gate stack of 5 nm HfO2 on 3 nm SiO2 with isolated Sn dopants in the HfO2 / VASP (PBEsol, Makov-Payne) / E_bind 0.000 eV / memory window (MW) 3.77 V / log10 of the retention time in seconds 3.01 / log₁₀(t_erase/s) -4.36
Al1 Ge2 Rb2 Sc1 (P-4m2), (001) slab / DFT (r2SCAN) / valence band maximum below the vacuum level 1.5 eV
GaAs–GaP alloy (5% GaP) with carbon doping of 10^16 cm⁻³, grown at 800 °C (anion share 0.2, hydrogen pressure 10^−2 bar) and post-annealed at 500 °C / our DFT code (r2SCAN) (remark: an upper limit) / decimal logarithm of the compensation charge density in cm⁻³ 12
impurity atom of carbon in the Al21Ga22In2B3N48 lattice / HSE (32% exact exchange) / energy relative to the unstrained binaries 149 meV per cation